compound; symmetry; case; theory; remark; result
TaV2Mn3; P4/mmm; neutral Mn vacancy (next to 6 Mn, 4 Ta and 4 V), 24-atom cell; r2SCAN; -; electronic DOS in a window of about ±0.4 eV centered on the Fermi energy 0.450 states/eV per atom
MgCu2; P63/mmc; -; r2SCAN; -; electronic DOS in a window of about ±0.4 eV centered on the Fermi energy 0.377 states/eV per atom
Mg5YAg6; P2/m; -; optB88-vdW; -; electronic DOS in a window of about ±0.4 eV centered on the Fermi energy 0.333 states/eV per atom
B2 IrAl; -; point defect Zr(Ir), 1 of 16 replaced; LDA; -; electronic DOS in a window of about ±0.4 eV centered on the Fermi energy 0.457 states/eV per atom
Pd6Au2Ag; C2/m; neutral Au vacancy, 36-atom cell; r2SCAN; -; electronic DOS in a window of about ±0.4 eV centered on the Fermi energy 1.186 states/eV per atom
Hf4TiV2N7; R3m; point defect Nb(Hf) (site 4 of 4), 8.33% Nb doping; SCAN+rVV10; doubtful: the cells may differ in a second way, such as a distortion that only some of them made, so their differences needn't come from the stated change; "electronic DOS in a window of about ±0.4 eV centered on the Fermi energy 0.385 states/eV per atom; spin polarization near EF 20.67 %; total spin magnetic moment of the cell 7.754 μB; highest spin moment of any atom 1.829 μB"
Ca2Y4Ag3; Amm2; -; PBEsol; -; "electronic DOS in a window of about ±0.4 eV centered on the Fermi energy 0.980 states/eV per atom; alloy formation enthalpy from the P-62m parent compounds Ca2Ag and Y2Ag 61.72 meV per atom"
CoNi2AgAl4; P4/mmm; neutral Ni-on-Ag antisite, 32-atom cell; HSE06; -; "electronic DOS in a window of about ±0.4 eV centered on the Fermi energy 0.219 states/eV per atom; spin polarization near EF -13.13 %; highest spin moment of any atom 1.483 μB"
AlTaC2; P3m1; point defect Si(Al), 1 of 9 replaced; OFR2; -; electronic DOS in a window of about ±0.4 eV centered on the Fermi energy 0.089 states/eV per atom
Cd4SnS4Se; Cm; point defect V(Cd)^{×} (site 4 of 4), 30-site supercell; v2-sregTM; -; electronic DOS in a window of about ±0.4 eV centered on the Fermi energy 0.150 states/eV per atom
Zr6ON; P312; -; r2SCAN; -; "electronic DOS in a window of about ±0.4 eV centered on the Fermi energy 0.621 states/eV per atom; alloy formation enthalpy from the P-31c parent compounds Zr3O and Zr3N -2.909 meV per atom"
Fe2CoPt3; P4/mmm; -; PBEsol+SOC; -; "electronic DOS in a window of about ±0.4 eV centered on the Fermi energy 0.969 states/eV per atom; highest spin moment of any atom 2.865 μB; highest atom-resolved orbital moment mL in absolute value 0.095 μB"
Ba2GaSn6; Fm-3m; -; HSE06; -; electronic DOS in a window of about ±0.4 eV centered on the Fermi energy 0.414 states/eV per atom
Ge5Si4C; Cm; -; PBEsol; -; electronic DOS in a window of about ±0.4 eV centered on the Fermi energy 0.098 states/eV per atom
MgNbPt2; P4/mmm; point defect H(i)^{×}, 32-site supercell; vdW-DF-cx; -; electronic DOS in a window of about ±0.4 eV centered on the Fermi energy 0.423 states/eV per atom
WAs2; C2/m; -; LDA; -; electronic DOS in a window of about ±0.4 eV centered on the Fermi energy 0.408 states/eV per atom
SrAgO2; P4/mmm; -; SG4; -; electronic DOS in a window of about ±0.4 eV centered on the Fermi energy 0.152 states/eV per atom
Mo3VS6Se2; Cm; -; OFR2; -; electronic DOS in a window of about ±0.4 eV centered on the Fermi energy 0.339 states/eV per atom
Nb6WRh; I4/mmm; -; PBEsol; -; electronic DOS in a window of about ±0.4 eV centered on the Fermi energy 0.788 states/eV per atom
Pd7Cu2; P-31m; point defect Zn(Cu), 16.7% Zn doping; TASK; -; electronic DOS in a window of about ±0.4 eV centered on the Fermi energy 1.048 states/eV per atom
Ca3YAu4; Im-3m; -; optB86b-vdW; -; electronic DOS in a window of about ±0.4 eV centered on the Fermi energy 0.648 states/eV per atom
V6MnIn; Pm-3; Ti substituting for Mn, 1 in 4; r²SCAN+rVV10; -; electronic DOS in a window of about ±0.4 eV centered on the Fermi energy 1.032 states/eV per atom
L21 Co2FeAl; -; point defect Ga(Al), 1 of 8 replaced; PBEsol; -; "electronic DOS in a window of about ±0.4 eV centered on the Fermi energy 0.448 states/eV per atom; spin polarization near EF -4.04 %; total spin magnetic moment of the cell 39.69 μB; highest spin moment of any atom 2.747 μB"
MgPt4Ni4; I4/mmm; -; LDA; -; "electronic DOS in a window of about ±0.4 eV centered on the Fermi energy 1.492 states/eV per atom; spin polarization near EF -10.08 %; highest spin moment of any atom 0.172 μB"
Sr3Si5; P31m; point defect He(i)^{×}, 24-site supercell; r²SCAN+SOC; -; electronic DOS in a window of about ±0.4 eV centered on the Fermi energy 0.267 states/eV per atom
Zr4FeGa; P4/mcc; -; r²SCAN+rVV10; -; electronic DOS in a window of about ±0.4 eV centered on the Fermi energy 1.120 states/eV per atom
NbW2SnS8; P3m1; Bi substituting for W (site 2 of 2), 1 in 6; HSE06; -; electronic DOS in a window of about ±0.4 eV centered on the Fermi energy 0.264 states/eV per atom
CaMgIn; P31m; point defect V(Mg)^{×}, 27-site supercell; PBEsol; -; electronic DOS in a window of about ±0.4 eV centered on the Fermi energy 0.627 states/eV per atom
MnPdCu4; F-43m; point defect Re(Mn), 1 of 4 replaced; r²SCAN+rVV10; -; "electronic DOS in a window of about ±0.4 eV centered on the Fermi energy 0.448 states/eV per atom; spin polarization near EF -14.25 %; total spin magnetic moment of the cell 13.52 μB; highest spin moment of any atom 4.267 μB"
Cr2RhN; P-6m2; point defect V(Rh)^{×}, 36-site supercell; LDA; -; electronic DOS in a window of about ±0.4 eV centered on the Fermi energy 0.992 states/eV per atom
RhPt2CuNi4; I4/mmm; -; r²SCAN+rVV10; -; "electronic DOS in a window of about ±0.4 eV centered on the Fermi energy 1.071 states/eV per atom; spin polarization near EF -47.99 %; highest spin moment of any atom 0.837 μB; alloy formation enthalpy from the I4/mmm parent compounds RhPt2Cu5 and RhPt2Ni5 6.923 meV per atom"
1T-NbSe2; -; point defect Ni(Nb), 11.1% Ni doping; HISS; -; electronic DOS in a window of about ±0.4 eV centered on the Fermi energy 0.349 states/eV per atom